Calculated properties

Compound; Space group; System; Theory; Remark; Result
BaSrS₂O₈; R-3; at 15 GPa; r²SCAN+D3(BJ)+SOC; -; calculated bandgap energy 7.59 eV
InAl5As4Sb2; P3m1; -; LAK; doubtful: it includes the strain energy of another functional's geometry; formation energy per atom -0.38 eV atom⁻¹